Calculated properties

Al(CH3CH(CH2)CH3)2(dmap) adsorbed on Al/Ni-terminated NiAl(110), dmap: 1-dimethylamino-2-propoxide | rev-vdW-DF2 | shortest adsorbate-to-substrate Al–Ni bond distance 2.51 Å | nearest-neighbor distance from adsorbate Al to surface Al 3.01 Å | shortest adsorbate-to-substrate O–Al bond distance 1.87 Å | shortest adsorbate-to-substrate N–Al bond distance 2.31 Å | longest aluminum-carbon bond length in the adsorbate 2.02 Å | longest C-C bond length in the adsorbate 1.54 Å
orthorhombic NiSi (Pnma, #62), Ni-on-Si antisite | RPBE + dilute-defect thermodynamics with r2SCAN vibrations (remark: not checked against measurements) | log10 ceq (per lattice site) at 400 °C, stoichiometric composition -12.0 | log10 ceq (per lattice site) at 400 °C, Ni-rich by 0.2 at.% -2.7 | log10 ceq (per lattice site) at 400 °C, Si-rich by 0.2 at.% -22.6
polar orthorhombic (Pca21) Hf0.5Zr0.5O2 with La on 12.5% of the cation sites, Ge on 6.25% of the cation sites and compensating vacancies on 3.12% of the O sites, stress-free, one quasi-random Hf13Zr13La4Ge2O62 cell, uniform polarization reversal with oxygen crossing the cation planes, through Pbcm | r2SCAN+rVV10 (remark: not checked against measurements; includes an atom's hop to another site) | transition-state energy for polarization switching, relative to the initial polar state 186.2 meV per formula unit | relative energy of the reversed state (initial state = 0, dopants not redistributed) 31.0 meV per formula unit | ferroelectric polarization Ps along c, half of the total reversal 2P_s 75.5 μC cm⁻²
Cu2O(100) with 5.6 bridging OH per 100 Å² (model for the native oxide on copper), HfCl4 adsorbed on a full inhibitor layer of butanethiol (bound by BuSH + OH* → C4H9S* + H2O; 5.6 per nm²), simulation cell cross-section 1.43 nm² | r2SCAN+rVV10 (remark: not checked against measurements) | molecular adsorption energy, E(surface + molecule) − E(surface) − E(molecule) -0.33 eV